[r²SCAN+U] LiMn2Fe2(PO4)4 (Pm): energy of formation = -2.30 eV per atom